DFT results

[PET-OMat-S+D3(BJ) (machine-learned potential)] trigonal SnSSe (space group P3m1), P3m1 order with 40% unlike pairs: ΔEf = -0.45 eV atom⁻¹
[PBE] hexagonal ordered Mg0.5Zn0.5 (space group P-6m2): ΔEf = -0.01 eV atom⁻¹ [measured: MgZn (phase not stated): formation enthalpy = -4 kcal/mol (298 K)]
[PBEsol] Cd5S4Te (space group R3m): V/N = 26.5 Å³ per atom
[PET-OMat-S+D3(BJ) (machine-learned potential)] rhombohedral ordered In0.5Ga0.5Se0.5Te0.5 (space group R3m): C44 = 11.94 GPa